Computed values

r²SCAN+rVV10 run on (112̄0) surface of α-AlF₃, ligand transfer F* + Al(CH3)3 → CH3* + AlF(CH3)2, which hands CH3 to a top Al atom (originally bonded to 5 F), 1.39 nm² slab cell (remark: not checked against measurements) finished: adsorption energy before reaction (negative if bound) = -2.09 eV, reaction energy (from the separated reactants to the separated products) = -0.30 eV, reaction energy (from the separated reactants to the adsorbed products, before desorption) = -2.21 eV, desorption energy of the gaseous product = 1.91 eV
transition-state theory on r²SCAN+rVV10 run on bare (100) face of TiN, reaction [C5H4N]* + MoO2Cl2 → Cl* + [C5H4N]MoO2Cl* at a full inhibitor layer of pyridine (bound by pyridine → C5H4N* + ½ H2; 4.5 per nm²), at a gas pressure of 10 Pa, in a 1.78 nm² simulation cell (remark: not checked against measurements; from a constrained structure, not a true saddle; the adsorbed precursor is ionized, so this holds only at about one per cell; the product can fall back, so it assumes a further step that takes 1 s; the top may be a constrained point on the way into the layer; with estimated vibrations) finished: log10 of the net rate per site in s⁻¹, ignoring competing reactions (250 °C) = -18.0, log10 of the net rate per site in s⁻¹, ignoring competing reactions (400 °C) = -17.1, log10 of the net rate per site in s⁻¹, ignoring competing reactions (550 °C) = -16.6
LAK on r²SCAN geometries run on non-crystalline Ga-Zn oxide of metal composition Ga:Zn = 1:1, O atom (bonded to 2 Ga and 1 Zn; 1.88 Å from the defect) at an O vacancy holding two H (charge +2; as one H on metal and a hydroxyl; the missing O was bonded to 2 Ga and 1 Zn; nearest metals Ga at 1.7 Å, Ga at 2.1 Å, Zn at 2.2 Å, Zn at 3.3 Å and Zn at 3.5 Å) (remark: such values missed their lab check; a learned potential made the glass) finished: quadrupole coupling C_Q of ¹⁷O = 3.71 MHz
harmonic transition-state theory on rev-vdW-DF2 run on surface step Co(CO)₃(NO)* + O* → Co(CO)₂(NO)* + CO₂* on the (0001) face of cobalt (remark: this method missed its lab check on barriers; a ligand is bound by another atom than usual; only an estimate, as no saddle converged) finished: log10 of the forward rate constant in s⁻¹ (200 °C, per site at unit coverages) = -3.3, log10 of the forward rate constant in s⁻¹ (300 °C, per site at unit coverages) = -0.2, log10 of the forward rate constant in s⁻¹ (400 °C, per site at unit coverages) = 1.9
r²SCAN+rVV10 run on amorphous InGaZnO₄ with a surface OH density of 6.9 nm⁻², surface Ga atom (bonded to 3 O, and to C of the adsorbate; 1.0 Å below the adsorbate-free surface's top heavy atom) beside reacted GaMe3 (split into C2H6Ga (on O) and CH3 (on Ga)), adsorbate coverage of 0.86 per nm² (remark: one small patch, and a learned potential made the glass; the surface is metastable, as it has a lower form; other products may be lower) finished: shortest bond length Ga-O = 1.87 Å, longest bond length Ga-O = 1.96 Å, bond length Ga-C (to the adsorbate) = 1.95 Å
a collision-limit estimate on ωB97M(2)//PBE0-D3(BJ) run on the gas-phase reaction PH2(NEtMe) → PH2 + NEtMe (remark: not checked against measurements) finished: log10 of an upper bound on the high-pressure rate constant in s⁻¹ (200 °C) = -12.0, log10 of an upper bound on the high-pressure rate constant in s⁻¹ (300 °C) = -6.6, log10 of an upper bound on the high-pressure rate constant in s⁻¹ (400 °C) = -2.9
DFT-r2SCAN run on amorphous 5:1:3 indium-gallium-zinc oxide, In atom (bonded to 6 O; to 5 O without the defect; 2.98 Å from the defect) at interstitial H (charge +1; as a hydroxyl; nearest metals In at 2.5 Å, In at 2.5 Å, In at 3.0 Å, In at 3.0 Å and In at 3.0 Å) (remark: such values missed their lab check, which had only other elements; a learned potential made the glass; the sign means little, as η is near 1) finished: quadrupole coupling C_Q of ¹¹⁵In = 149 MHz, field-gradient asymmetry η = 0.93
DFT-r2SCAN run on Ag₂LiGe (Fm3̄m), at the r2SCAN equilibrium geometry finished: product ρλ of resistivity and mean free path (constant mean free path) = 11.8 ×10⁻¹⁶ Ω m²
binary-encounter-Bethe (BEB) theory on Hartree-Fock orbitals with an ωB97M-V threshold run on gaseous SiOI2, name: diiodooxosilicon (remark: not checked against measurements) finished: electron-impact ionization rate coefficient (Maxwellian electrons, kT = 2 eV) = 3.7e-16 m³/s, electron-impact ionization rate coefficient (Maxwellian electrons, kT = 3 eV) = 3.2e-15 m³/s, electron-impact ionization rate coefficient (Maxwellian electrons, kT = 5 eV) = 2.1e-14 m³/s, electron-impact ionization rate coefficient (Maxwellian electrons, kT = 10 eV) = 1e-13 m³/s
DFT-HSE06 run on corundum (Al₂O₃), C_{Al}–Vac_{Al} pair, charge 0, spin 1, about C1 symmetry, nucleus: O with 3 Al at 1.87 to 1.99 Å, with the most spin (remark: the ground state is unsure) finished: isotropic ¹⁷O hyperfine coupling a = -26.3 MHz, axial ¹⁷O hyperfine coupling b (A∥ = a + 2b) = -61.1 MHz, quadrupole coupling eQVzz/h of ¹⁷O = -12.7 MHz, field-gradient asymmetry η = 0.22, net spin on the atom (in its Voronoi cell) = 0.787 electrons, net s spin on the atom (in its PAW sphere) = 0.012 electrons
PBEsol on HSE06 geometries run on bixbyite In₂O₃ (Ia3̄), Ca_{In}, q = 0, S = 1/2, 6-fold coordinated In site with a mean O–In distance of 2.18 Å, approximate C1 symmetry (remark: a lower, rearranged state exists) finished: net spin on all the Ca atoms = 0.00 electrons, net spin on all the In atoms = -0.01 electrons, net spin on all the O atoms = 1.02 electrons
DFT-r2SCAN run on NiAl (Pm-3m), slip by 1/2[1-11] on (110), under 3% compressive strain along the plane's normal, counting the work against that constant stress (remark: not checked against measurements) finished: unstable stacking fault energy (relaxed only along the normal) = 1115 mJ/m², fraction of the slip at the energy's maximum (relaxed only along the normal) = 0.6, greatest restoring stress (relaxed only along the normal) = 12.56 GPa, fault energy after the whole slip (relaxed only along the normal) = 927 mJ/m²